Q: What does DFT-PBEsol give for CaMg₂C₃N₆ (space group C2/m)?
A: The mean separation ⟨d⟩ between calcium and its 6 closest neighbors is 2.411 Å and the mean separation ⟨d⟩ between magnesium and its 6 closest neighbors is 2.212 Å.